Simulation summary

PBEsol predicts that substitutional antimony on the germanium site (4-fold site) in IrBaGe₃ in I4mm, No. 107 (1 of 15 replaced) has a density of states within about 0.4 eV of the Fermi level of 0.358 states/eV per atom.
mBEEF gives Ti4RhPd in P4/mmm a density of states within about 0.4 eV of the Fermi level of 0.652 states/eV per atom.
HSE06 predicts that a (001) film of LaRhAl2 (about 11 Å thick (on the ordered crystal's own axes), with Sn for the outermost Al) has a density of states within about 0.2 eV of the Fermi level of 0.569 states/eV per atom.
HSE06 gives the (10-10) surface of KRhSe2 in P-3m1 (16.5 Å film) a calculated band gap of 1.40 eV.
r²SCAN+SOC gives the (001) surface of RhTa in P2/m, No. 10 (d_slab = 4.5 Å) a density of states within about 0.2 eV of the Fermi level of 1.160 states/eV per atom.
r²SCAN predicts that a neutral niobium interstitial in Ru₃Nb₂Y in P4/mmm, No. 123 (relative to the pure elements, supercell of 24 atoms) has a formation energy of 5.48 eV.
PBEsol gives substitutional silver on the nickel site in AuNiPdMn in I4̄m2, No. 119 (1 of 8 replaced) (remark: doubtful) a net spin moment of the cell of 0.622 μB.
SCAN+rVV10 predicts that the (001) surface of CuNiTe in P4/nmm, No. 129 (d_slab = 11.5 Å) has a work function of 4.32 eV.
r²SCAN+SOC predicts that Y₆As₂PTe₃ in P1̄, No. 2 has a density of states within about 0.4 eV of the Fermi level of 0.342 states/eV per atom.
PBEsol gives substitutional zinc on the tantalum site in Ta₂SrBa₃O₉ in P3̄m1, No. 164 (1 of 4 replaced) a calculated widest gap near the Fermi level of 3.066 eV and a calculated gap between filled and empty levels of 0.000 eV.
HSE06 gives substitutional lanthanum on the strontium site (14-fold site) in Mg₂Sr₃ in P4/mbm, No. 127 (1 of 24 replaced) a substitution energy of 0.44 eV.
r²SCAN+rVV10 gives the (112̄0) surface of MnKSbI₆ in P312, No. 149 (d_slab = 3.8 Å) (remark: doubtful: the result may have an error that comes from the set-up or the analysis) a largest spin moment on one atom of 4.522 μB.
rev-vdW-DF2 gives InGeTe₃ in P3̄1m, No. 162 a volume of 31.9 Å³/atom.
HSE06 gives the (10-10) surface of CaC6 in R-3m (5.0 Å film) a work function of 3.48 eV.
PBEsol gives the (101) surface of alpha-TeO2 in P41212 (12.2 Å film) a mean distance to the nearest neighbour of 1.908 Å, a distance between the film's outermost nuclei of 10.89 Å and a shortest distance between two atoms of 1.881 Å.
HSE06 gives a neutral Y-on-Al antisite (14-fold site) in LaY4Al5 in P4/mmm (40-atom cell, from the pure elements) (remark: doubtful: it includes the strain energy of another functional's geometry) a formation energy of 1.72 eV.
LDA gives Cu substituting for Ni in Sc3Ni4Ge2Si2 in Immm (12.5% Cu) a density of states within about 0.4 eV of the Fermi level of 0.523 states/eV per atom.
r²SCAN predicts that the (010) surface of Ba₂Si in Pnma, No. 62 (d_slab = 13.2 Å) has a surface energy of 0.53 J/m2.
r²SCAN+SOC gives MnMg₂I₃Br₃ in P1, No. 1 (remark: doubtful) a hole mass (harmonic mean over directions) of 1.028 m_e.
PBEsol predicts that the (10-10) surface of D019 Fe3Ga in P63/mmc (4.4 Å film) has a calculated band gap of 0.00 eV.
HSE06 predicts that the (112̄0) surface of Al₄InAs₄Sb in R3m, No. 160 (d_slab = 4.1 Å) has an electron affinity of 3.47 eV.
r²SCAN gives substitutional zinc on the platinum site in PtY₂ in Pnma, No. 62 (1 of 8 replaced) a density of states within about 0.4 eV of the Fermi level of 0.885 states/eV per atom.
HISS gives the (001) surface of CdCa₂O₃ in Immm, No. 71 (d_slab = 5.0 Å) an electron affinity of 1.62 eV.
r²SCAN gives In₃Pt₁₂Ti in P4/mmm, No. 123 a density of states within about 0.4 eV of the Fermi level of 0.565 states/eV per atom.